Within PBEsol, Cr₂Mn₃Al (space group No. 123) (+1.5% biaxial strain in the (100) plane) is found to have a density of electronic states g(E) within roughly 0.2 eV on either side of the Fermi level of 0.698 states/eV per atom, an elastic strain energy of 7.212 meV per atom and an average in-plane stress (σxx + σyy)/2 (tensile > 0) of 6.985 GPa.

Within PBEsol, InCu₂Sn₄ (space group No. 166) is found to have a density of electronic states g(E) within roughly 0.2 eV on either side of the Fermi level of 0.388 states/eV per atom.

Cu2NiSn (space group R3m) was studied in HSE06, where its density of electronic states g(E) within roughly 0.2 eV on either side of the Fermi level equals 0.320 states/eV per atom.

Within r2SCAN, Ce₂Se₂BrCl (space group No. 115) (+1% uniaxial strain along [001]) is found to have a density of electronic states g(E) within roughly 0.2 eV on either side of the Fermi level of 2.887 states/eV per atom, a spin polarisation of the electronic states near the Fermi level of 99.84 %, a largest single-site spin moment (m_max) of 0.946 μB and a stress along the uniaxial loading direction (positive for tension) of 1.087 GPa.

Hf₄Ti₂SiGe₃ (space group No. 38) (-1.2% uniaxial strain along [100]) was studied in LDA, where its density of electronic states g(E) within roughly 0.2 eV on either side of the Fermi level equals 0.879 states/eV per atom.

WTa₂S₄Se₂ (space group No. 187) was studied in r2SCAN+D3(BJ), where its density of electronic states g(E) within roughly 0.2 eV on either side of the Fermi level equals 0.567 states/eV per atom.

Within r2SCAN-L, La₄SnSe₃ (space group No. 139) (-0.75% uniaxial strain along [110]) is found to have a density of electronic states g(E) within roughly 0.2 eV on either side of the Fermi level of 0.459 states/eV per atom.

Within LDA, Fe₃C₂ (space group No. 63) is found to have a density of electronic states g(E) within roughly 0.2 eV on either side of the Fermi level of 0.667 states/eV per atom, a spin polarisation of the electronic states near the Fermi level of -50.65 % and a largest single-site spin moment (m_max) of 1.631 μB.

Within PBEsol, Mn₃Ir (space group No. 139) (+2.4% biaxial strain in the (001) plane) is found to have a density of electronic states g(E) within roughly 0.2 eV on either side of the Fermi level of 1.397 states/eV per atom, a spin polarisation of the electronic states near the Fermi level of 6.15 %, a largest single-site spin moment (m_max) of 0.648 μB, an elastic strain energy of 18.05 meV per atom and an average in-plane stress (σxx + σyy)/2 (tensile > 0) of 10.50 GPa. As measured, unstrained Mn3Ir (L12 (AuCu3 type), Pm-3m) has an ordered moment of 2.6 μB (for Mn).

Mn₂FePb₃ (space group No. 65) (on the lattice of Mn2FeSn3) was studied in PBEsol, where its density of electronic states g(E) within roughly 0.2 eV on either side of the Fermi level equals 0.532 states/eV per atom, its spin polarisation of the electronic states near the Fermi level equals -25.28 %, its largest single-site spin moment (m_max) equals 2.247 μB and its orbital contribution to the magnetic moment of the most magnetic element equals 0.058 μB.

Nb₄HgAlC₂ (space group No. 187) was studied in BLYP, where its density of electronic states g(E) within roughly 0.2 eV on either side of the Fermi level equals 0.407 states/eV per atom.

Within N12, RuAu5 (space group C2/m) is found to have a density of electronic states g(E) within roughly 0.2 eV on either side of the Fermi level of 0.581 states/eV per atom.

Ti₃Pd₅ (space group No. 123) (+2.4% uniaxial strain along [100], other dimensions held) was studied in MS2, where its density of electronic states g(E) within roughly 0.2 eV on either side of the Fermi level equals 0.635 states/eV per atom.

Sr2AgAuBi2 (space group P-4m2) (+1% uniaxial strain along [100]) was studied in PBEsol, where its density of electronic states g(E) within roughly 0.2 eV on either side of the Fermi level equals 0.095 states/eV per atom, its elastic strain energy equals 0.475 meV per atom and its stress along the uniaxial loading direction (positive for tension) equals 0.513 GPa.

YbPd₂Pt (space group No. 123) (+0.8% biaxial strain in the (001) plane) was studied in LDA+SOC (remark: doubtful: the average over energy may be far from the value at the Fermi level itself, and can even change the other way), where its density of electronic states g(E) within roughly 0.2 eV on either side of the Fermi level equals 4.361 states/eV per atom.

Within LDA, Na₂HgSnS₂Te₂ (space group No. 42) is found to have a density of electronic states g(E) within roughly 0.2 eV on either side of the Fermi level of 0.099 states/eV per atom.

HfIrGa₅ (space group No. 123) was studied in r2SCAN, where its density of electronic states g(E) within roughly 0.2 eV on either side of the Fermi level equals 0.342 states/eV per atom.

PbSiGe₆ (space group No. 82) (-1.5% biaxial strain in the (110) plane) was studied in WC, where its density of electronic states g(E) within roughly 0.2 eV on either side of the Fermi level equals 0.025 states/eV per atom.

Within MS-PBEl, Pd3In2Sn3 (space group R-3m) (at 10 GPa) is found to have a density of electronic states g(E) within roughly 0.2 eV on either side of the Fermi level of 0.354 states/eV per atom.

Pt2In3 (space group P-3m1) (-1.5% uniaxial strain along [0001]) was studied in WC, where its density of electronic states g(E) within roughly 0.2 eV on either side of the Fermi level equals 0.254 states/eV per atom.

Within LAK, CaMgNiGa₂ (space group No. 123) (at 1.5 GPa) is found to have a density of electronic states g(E) within roughly 0.2 eV on either side of the Fermi level of 0.442 states/eV per atom.

Within r2SCAN+rVV10+SOC, CoPtNi₂Si₄ (space group No. 107) is found to have a density of electronic states g(E) within roughly 0.2 eV on either side of the Fermi level of 0.289 states/eV per atom.

Mn₄NiC₂As (space group No. 187) was studied in PBEsol, where its density of electronic states g(E) within roughly 0.2 eV on either side of the Fermi level equals 0.735 states/eV per atom, its spin polarisation of the electronic states near the Fermi level equals -9.69 % and its largest single-site spin moment (m_max) equals 2.056 μB.

Within rVV10, Ta₂MoS₅Se (space group No. 8) is found to have a density of electronic states g(E) within roughly 0.2 eV on either side of the Fermi level of 0.653 states/eV per atom.

Within WC, ScPt6Ag (space group P4/mmm) is found to have a density of electronic states g(E) within roughly 0.2 eV on either side of the Fermi level of 0.951 states/eV per atom.

Within PBEsol, CoAl6Ge2 (space group P-6) (-3% uniaxial strain along [11-20]) is found to have a density of electronic states g(E) within roughly 0.2 eV on either side of the Fermi level of 0.362 states/eV per atom, an elastic strain energy of 3.108 meV per atom and a stress along the uniaxial loading direction (positive for tension) of -1.775 GPa.

Ti₂IrRhCo₂Al₂ (space group No. 115) was studied in PBEsol, where its density of electronic states g(E) within roughly 0.2 eV on either side of the Fermi level equals 0.514 states/eV per atom, its spin polarisation of the electronic states near the Fermi level equals 41.70 % and its largest single-site spin moment (m_max) equals 0.857 μB.

Within PBEsol, MnCo₄In₃ (space group No. 166) (+1% biaxial strain in the (0001) plane) is found to have a density of electronic states g(E) within roughly 0.2 eV on either side of the Fermi level of 0.738 states/eV per atom, a spin polarisation of the electronic states near the Fermi level of 14.80 %, a largest single-site spin moment (m_max) of 3.221 μB, an elastic strain energy of 2.703 meV per atom and an average in-plane stress (σxx + σyy)/2 (tensile > 0) of 3.139 GPa.

Within PBEsol, Ti₂FeN (space group No. 194) is found to have a density of electronic states g(E) within roughly 0.2 eV on either side of the Fermi level of 0.565 states/eV per atom, a spin polarisation of the electronic states near the Fermi level of 11.93 %, a largest single-site spin moment (m_max) of 0.823 μB, an orbital contribution to the magnetic moment of the most magnetic element of 0.022 μB, a G_Hill of 77.19 GPa and an E_Hill of 203.5 GPa.

Sn₃CdO₄ (space group No. 38) was studied in vdW-DF3-opt2, where its density of electronic states g(E) within roughly 0.2 eV on either side of the Fermi level equals 0.049 states/eV per atom.

Mn₂CoGe (space group No. 216) (at 4 GPa) was studied in PBEsol, where its density of electronic states g(E) within roughly 0.2 eV on either side of the Fermi level equals 0.819 states/eV per atom, its avg. Fermi velocity vF equals 1.255 10⁵ m/s, its spin polarisation of the electronic states near the Fermi level equals 97.63 % and its largest single-site spin moment (m_max) equals 2.535 μB.

Mn₂NiMg₃ (space group No. 123) (on the lattice of Mn2NiAl3) was studied in WC, where its density of electronic states g(E) within roughly 0.2 eV on either side of the Fermi level equals 0.583 states/eV per atom, its spin polarisation of the electronic states near the Fermi level equals -37.76 % and its largest single-site spin moment (m_max) equals 2.642 μB.